Simulation summary

SevenNet-0 (machine-learned potential) run on Mn2NNiPt (P4/mmm, #123), at 10 GPa finished: isotropic shear modulus μ (Hill approximation) = 66.82 GPa, aggregate Young's modulus Y (VRH) = 178.1 GPa, second-order elastic constant C11 = 306.6 GPa, second-order elastic constant C12 = 138.5 GPa, second-order elastic constant C13 = 106.7 GPa, second-order elastic constant C33 = 286.6 GPa